Computed values

## AgCu3Rh2 [Pm]
GGA-PBEsol results
⟨dNN⟩ (Rh site, 12-fold coordination): 2.659 Å

## Al2CuRh [P2/m]
GGA-PBEsol results
⟨dNN⟩ (Rh site, 12-fold coordination): 2.680 Å